Calculated properties

[PBEsol] LaGe2TaO6 in P4/mmm: ΔE_f = -1.52 eV atom⁻¹
[r2SCAN+rVV10] hexagonal HfMoS4 in P-6m2, No. 187: ΔE_f = -1.27 eV atom⁻¹
[MACE-MPA-0 (machine-learned potential)] orthorhombic AuPdIn8 in C222, No. 21: ΔE_f = -0.17 eV atom⁻¹
[PBEsol] monoclinic Hf2Ge3O10 in C2/m, No. 12: ΔE_f = -2.18 eV atom⁻¹
[LDA] rhombohedral GeAl2Te4 in R-3m, No. 166 (remark: doubtful: it includes the strain energy of another functional's geometry): ΔE_f = -0.07 eV atom⁻¹
[vdW-DF-C09] Sc2Ge2Te5 in P-3m1 (remark: doubtful: it includes the strain energy of another functional's geometry): ΔE_f = -0.73 eV atom⁻¹
[PET-MAD-S 1.6 (machine-learned potential)] AlGa5P6 in Cm: ΔE_f = -0.56 eV atom⁻¹
[PBEsol] rhombohedral ordered GdGa0.5Al0.5O3 in R3, No. 146: ΔE_f = -2.95 eV atom⁻¹
[PET-OMat-S (machine-learned potential)] hexagonal Cd3Al in P-6m2, No. 187: ΔE_f = 0.07 eV atom⁻¹
[r²SCAN] rhombohedral ordered CdSn0.5Si0.5O3 in R3, No. 146: ΔE_f = -1.90 eV atom⁻¹
[WC] rhombohedral ordered In0.4Ga0.6P0.2Sb0.8 in R3m, No. 160: ΔE_f = -0.07 eV atom⁻¹
[PBEsol] antiperovskite Ni3InN: ΔE_f = -0.17 eV atom⁻¹
[SevenNet-l3i5 (machine-learned potential)] YSi2TaO8 in I-4m2: ΔE_f = -2.94 eV atom⁻¹
[vdW-DF-C09] rhombohedral SnZnTiTe4 in R3m, No. 160 (remark: doubtful: it includes the strain energy of another functional's geometry): ΔE_f = -0.33 eV atom⁻¹
[MACE-MPA-0 (machine-learned potential)] rhombohedral Y2Ga3N5 in R-3m, No. 166: ΔE_f = -0.60 eV atom⁻¹
[PBE+D3(BJ)] tetragonal ordered Mg0.5Cd0.25Zn0.25O in P4/mmm, No. 123: ΔE_f = -1.92 eV atom⁻¹
[TPSS] BaCaHf2O6 in Amm2: ΔE_f = -3.40 eV atom⁻¹
[rev-vdW-DF2] trigonal SnWS4 in P3m1, No. 156: ΔE_f = -0.49 eV atom⁻¹
[PET-OMat-S (machine-learned potential)] Ga2PSb in R-3m: ΔE_f = -0.01 eV atom⁻¹
[PBE] tetragonal PbAl2TiO6 in P4/mmm, No. 123: ΔE_f = -2.19 eV atom⁻¹
[PBE] tetragonal MnAuSb in P4/nmm, No. 129 (remark: doubtful: it includes the strain energy of another functional's geometry): ΔE_f = 0.23 eV atom⁻¹
[SevenNet-0 (machine-learned potential)] trigonal ordered ZnSe0.5Te0.5 in P3m1, No. 156: ΔE_f = -0.58 eV atom⁻¹
[MACE-MPA-0+D3(BJ) (machine-learned potential)] tetragonal SnMgS2 in I4mm, No. 107: ΔE_f = -0.90 eV atom⁻¹
[MACE-MPA-0+D3(BJ) (machine-learned potential)] cubic NaCaIn3P4 in P-43m, No. 215: ΔE_f = -0.29 eV atom⁻¹
[PBE] rhombohedral LuScO3 in R3m, No. 160: ΔE_f = -3.49 eV atom⁻¹
[PBE] CdZn2Al2O6 in R3m: ΔE_f = -1.94 eV atom⁻¹
[SCAN] Ba3ZrSn2O9 in Cmmm (remark: doubtful: it includes the strain energy of another functional's geometry): ΔE_f = -2.90 eV atom⁻¹
[r²SCAN] Mo3SnTe8, 2D slab (remark: doubtful: it includes the strain energy of another functional's geometry): ΔE_f = -0.13 eV atom⁻¹
[PBE] tetragonal SbCrN in P4/nmm, No. 129: ΔE_f = 0.50 eV atom⁻¹
[WC] monoclinic Pb2SiC in Cm, No. 8 (remark: doubtful: it includes the strain energy of another functional's geometry): ΔE_f = 0.50 eV atom⁻¹
[PBEsol] rhombohedral ZrTaC2 in R-3m, No. 166: ΔE_f = -0.86 eV atom⁻¹
[LDA] orthorhombic ordered SnS0.8Se0.2 in Immm, No. 71: ΔE_f = -0.46 eV atom⁻¹